First-principles data

1. Cd2Be3Te5 [I-4m2]: GGA-PBEsol hole mass (harmonic mean over directions) 0.258 m_e, shear modulus (Hill average) 24.91 GPa, Young's modulus (Hill average) 64.39 GPa, elastic constant C11 87.96 GPa, elastic constant C12 23.29 GPa
2. C5H4N2O3Te2 [P-1]: vdW-DF3-opt1 (remark: doubtful) hole mass (harmonic mean over directions) 1.765 m_e